Crystal  Symmetry  Case  Method  Remark  Result
Sc4Ru7Ge6  Im-3m  -  r2SCAN  -  density 8.24 g/cm³; energy above competing phases 11 meV/atom; cohesive energy 5.55 eV/atom; states at Fermi level 0.67 per eV per atom
Ge3Ir2Te3  R-3  -  G0W0@r2SCAN  -  electrons' onset of fast impact ionisation by G0W0 4.02 eV; theoretical band gap by G0W0, as the ionisation rates use it 1.30 eV; holes' onset of fast impact ionisation by G0W0 4.1 eV; lifetime of electrons 15 eV above the conduction bottom by G0W0 0.60 fs
Nd3In4Ge  I4/mcm  nonmagnetic calculation  r2SCAN  -  formation energy -0.7 eV per atom
PtSbS  P213  -  r2SCAN, with independent particles  -  film's extinction coefficient k at 248 nm 2.24; film's refractive index n at 248 nm 2.26
Li2NiTiO4  P2/m  -  r2SCAN+U  -  volume 9 Å³ per atom
ordered AgGa0.5Al0.5O2  P-3m1  temperature: 300, bands: hse06, carriers: holes, doping: 19  AMSET (r2SCAN's bands fitted to HSE06's, with spin-orbit coupling)  -  mobility of holes at 300 K by AMSET 11 cm²/(V s); mobility of holes at 300 K by AMSET along the second-best axis 13 cm²/(V s); share of polar phonons in the pure crystal's scattering of holes at 300 K 53 %; rate at which polar phonons scatter holes in the pure crystal at 300 K 42.6 per ps; mobility with 10¹⁹ holes per cm³ at 300 K by AMSET 8 cm²/(V s); conductivity with 10¹⁹ holes per cm³ at 300 K by AMSET 12 S/cm
ErYAl2O6  Pmc2_1  -  r2SCAN  -  bulk modulus 214 GPa
magnesium zirconate (MgZrO3)  R-3  -  HSE06  -  theoretical least direct gap 6.25 eV; theoretical band gap with spin-orbit coupling 6.23 eV
CsBaNbS4  P2_1/m  -  r2SCAN  -  formation energy -1.7 eV per atom
Mg3Se2S  Cc  -  Boltzmann equation in the hybrid HSE06  -  ratio of the lattice thermal conductivity in HSE06 at 300 K in the best direction to that in the worst 1.22; lattice thermal conductivity in HSE06 at 300 K in the worst direction 11.03 W/(m K); mean width of the phonons, as a share of their frequency, in HSE06 at 300 K 0.8 %; mean lattice thermal conductivity at 300 K by the Boltzmann equation in HSE06 12.30 W/(m K)
Tm5Cd3  P4/mmm  -  r2SCAN  4f moments left out; the magnetic order is undecided  magnetic moment 0.0 μB per atom
Sc2TeSe2  Immm  -  strained cells' stresses (r2SCAN+rVV10)  -  longitudinal modulus, as AMSET was given it 91 GPa